r2SCAN+rVV10 predicts that the etch step (*O)3Si(OH) + HCOOH(g) → (*O)2Si(OCHO)(OH) + *OH (HCOOH breaking the Si-O back bond) on α-cristobalite SiO₂(101) at a single-silanol coverage of 4.9 groups/nm² (supercell cross-section 1.63 nm²) (remark: this method missed its lab check on barriers) has an activation energy from the adsorbed state of 1.61 eV, a relative TS energy (separated reactants = 0) of 0.76 eV, a reverse barrier height of 0.17 eV and an overall forward barrier (maximum energy rise between any two states in reaction order) of 1.61 eV.
HSE06-D3(BJ)//r2SCAN+rVV10 predicts that the etch step (*Si)(*SiH)2SiF + HCl(g) → (*Si)(*SiH)SiClF + *SiH2 (HCl breaking the Si-Si chain bond) on H-terminated Si(110) (one H per surface Si atom) (supercell cross-section 1.25 nm²) (remark: r2SCAN+rVV10 missed its lab check on barriers) has an activation energy from the adsorbed state of 1.84 eV, a relative TS energy (separated reactants = 0) of 1.60 eV and a reverse barrier height of 1.50 eV.